First-principles data

[r2SCAN] Pt5SnSi (P4/mmm): electric field gradient Vzz at Si = 0.47 ×10²¹ V/m²
[r2SCAN] VFeSb (P-3m1): m(Fe) = 2.29 Bohr magnetons, m(Sb) = 0.04 Bohr magnetons
[r²SCAN with spin–orbit coupling] TiVFe (Cmcm): anisotropy constant K = 0.0083 MJ/m³, magnetocrystalline anisotropy (MCA) = 0.0010 meV per magnetic atom
[HSE06 with spin–orbit coupling] SrSnP (P4/nmm), free carriers (electrons): largest ratio of power factor to scattering time at 600 K = 0.69 ×10¹⁰ W/(m K² s), largest ratio of power factor to scattering time at 900 K = 1.9 ×10¹⁰ W/(m K² s)
[HSE06] Cu2HfTe2S (C2/m), Te vacancy defect, site 4i at 0.07 0 0.79 (remark: further charges may be stable): (+2/+1) level relative to the valence band maximum = 0.00 eV, (+2/+1) level's depth below the conduction band minimum = 0.40 eV, (+1/0) level relative to the valence band maximum = 0.05 eV, (+1/0) level's depth below the conduction band minimum = 0.35 eV
[r²SCAN with spin–orbit coupling] MgZr2Co3 (P4/mmm): anisotropy constant K = 0.041 MJ/m³, magnetocrystalline anisotropy (MCA) = 0.0081 meV per magnetic atom
[r²SCAN with spin–orbit coupling] ZrMnPd6 (P4/mmm): m_orb(Mn) for M ∥ c = 0.013 Bohr magnetons, orbital moment μL of Mn for spins parallel to the a axis = 0.013 Bohr magnetons
[r2SCAN] Ga2Al2As2O9 (Pbam), at 300 K: lattice component of thermal diffusivity = 2.9 mm²/s, anharmonic phonon linewidth as a percentage of phonon frequency (weighted by heat capacity) = 1.9
[HSE06 with spin–orbit coupling] CaIrIn4 (Pmma), electrons: thermopower at room temperature for a doping level of 1e+18 cm⁻³ = 2 uV/K, thermopower at room temperature for a doping level of 1e+19 cm⁻³ = 2 uV/K, thermopower at room temperature for a doping level of 1e+20 cm⁻³ = 2 uV/K
[r²SCAN with HSE06 band edges] Nb2MoO8 (P1), Nb vacancy defect, site 1a at 0.37 0.13 0.26, in the growth that favours it most (remark: further charges may be stable): energy of formation for net charge -5 with the electron chemical potential at the VBM = 16.62 eV
[r²SCAN+rVV10] Y2HgI6 (P-31m): electric field gradient Vzz at Hg = -2.53 ×10²¹ V/m², EFG asymmetry parameter η at the Hg site = 0.00, Hg quadrupolar coupling constant CQ (absolute value) = 23.7 MHz, highest NQR transition frequency for Hg = 11.8 MHz
[r²SCAN with spin–orbit coupling] Ni5Ru (Cmmm): orbital moment μL of Ru for spins parallel to the a axis = 0.062 Bohr magnetons, Ru orbital magnetic moment (spin quantization axis along b) = 0.071 Bohr magnetons